Simulation summary

When K4SnS4 (P-43m) is calculated with LDA (remark: doubtful), the orientationally averaged effective hole mass (harmonic average) is 5.774 m₀.

When Gd2IrPdSi2 (Pmc21) is calculated with PBE+U, the ΔHf is -0.94 eV atom⁻¹.

When LiTaO3 (R3c) is measured, the band gap is 4.7 eV. We ran HSE06@PBE on lithium tantalate (R-3c) and found that its calculated bandgap is 5.10 eV.

We ran LAK on Li4CTe6O (P-62m) (remark: doubtful) and found that its mean density of states in a window of roughly ±0.4 eV centred on EF is 0.345 states/eV per atom.

When Cu3CTe (Pmmm) is calculated with PBE, the ΔHf is 0.53 eV atom⁻¹.

We ran LDA on ordered Hf0.5Zr0.5Cl3 (P312) (under 4.5 GPa) and found that its average volume per atom is 19.7 Å3/atom.

When AgBiSeTe (R3m) ((11-20) biaxial strain, ε = +1.2%) is calculated with HSE06@PBE, the calculated bandgap is 1.11 eV.

We ran rVV10 on PtNi4 (R-3m) ((0001) biaxial strain, ε = -2%) and found that its magnetic moment per atom is 0.58 μB/atom.